First-principles data

Calculations on Y2VIr3 (R-3m) with GGA-PBEsol yield a formation energy per atom of -0.79 eV/atom. Calculations on Cs2MoCl4Br2 (I4/mmm) with HSE06 hybrid DFT yield a magnetic moment of 0.22 μB/atom. With GGA-PBEsol, we obtain for KAgZnS2 (P2/c) (remark: doubtful: it relaxed to a cell whose proportions differ from the given one's by over 8%) a formation energy per atom of -0.73 eV/atom. Calculations on Zn2SiO4 (I-42d) with DD-r²SCANH yield a computed minimum direct energy gap of 6.491 eV. In experiments on Zn2SiO4 (willemite, R-3), the band gap is 5.4 eV.